First-principles data

Formula  Space group  Method  Remark  Formation enthalpy [eV atom⁻¹]
Sn3PbO  Cmcm  AM05  doubtful: it includes the strain energy of another functional's geometry  -0.3